* RbAg$_2$PSeS$_3$ in Cm, No. 8: r²SCAN + SOC SOC-corrected r2SCAN band gap 1.40 eV
* SrZrSe$_3$ in Pnma, No. 62: r²SCAN + SOC SOC-corrected r2SCAN band gap 0.37 eV
* K4AgBr5 in I4: r²SCAN + SOC SOC-corrected r2SCAN band gap 3.38 eV
* C$_{17}$H$_{17}$BrN$_2$ in P$\bar{1}$, No. 2: r²SCAN + SOC SOC-corrected r2SCAN band gap 3.39 eV